According to r2SCAN shifted to the HSE06 gap, Er2Mo3O10(SeO3)2·H2O (P21/m) (remark: 4f levels left out) has a calculated absorption onset relative to the band gap of 1.02 eV, an absorption threshold for vertical transitions at α = 10 μm⁻¹ of 4.19 eV, an absorption coefficient at 589 nm from direct transitions of 0.00 per μm and an ideal solar cell efficiency for a 0.5 μm thick absorber with direct absorption only of 2.0 %.
At the r2SCAN+rVV10 level, the Sr-Rh-Bi compound Sr₂Rh₃Bi₄ (Fmmm) shows a density of states at the Fermi energy including spin-orbit interaction of 0.46 per eV per atom.
According to r2SCAN + SOC, Ni₃CrSe₂S₂ (Cmm2) has a Cr orbital magnetic moment (spin quantization axis along b) of 0.001 Bohr magnetons and a local orbital moment on Cr for spin quantisation along the c axis of 0.004 Bohr magnetons.
According to r2SCAN+rVV10, rubidium sodium strontium chloride (Rb₂NaSrCl₅) (Cmc2₁) has a hull distance of 41 meV atom⁻¹, a cohesive energy of 3.69 eV per atom and a density ρ of 2.82 g cm⁻³.
According to r2SCAN+U, Sr₂Pb₂CuFeO₆ (Pnc2) has a zz component of the Sr electric-field-gradient tensor in its principal axis system of -1.64 ×10²¹ V/m², an electric field gradient asymmetry η at the strontium nucleus of 0.36, a size of the Sr NMR quadrupolar coupling CQ of 12.1 MHz, a highest Sr NQR frequency of 2.00 MHz, a zz component of the Pb electric-field-gradient tensor in its principal axis system of -43.3 ×10²¹ V/m² and an electric field gradient asymmetry η at the lead nucleus of 0.59.
At the DFT (r2SCAN) level, tungsten manganese boride (W₂MnB₂) (Immm) shows a zz component of the B electric-field-gradient tensor in its principal axis system of -0.39 ×10²¹ V/m², an electric field gradient asymmetry η at the boron nucleus of 0.28, a size of the B NMR quadrupolar coupling CQ of 0.382 MHz and a highest B NQR frequency of 0.193 MHz.
At the DFT (r2SCAN) level, the La-Cu-Zn-Al compound La₂Cu₃Zn₄Al (P4̄m2) shows a Zn 3d electron count per atom (filled states) of 9.9, an EF-referenced center of mass of the occupied Zn 3d partial DOS of -7.35 eV, an Al 3p electron count per atom (filled states) of 2.9 and an EF-referenced center of mass of the occupied Al 3p partial DOS of -2.49 eV.
According to DFT (r2SCAN), radium platinum scandium oxide (Ra₂PtScO₆) (Fm3̄m) has a magnetic polarization J of 0.083 T and a spin polarisation P(EF) of -99 %.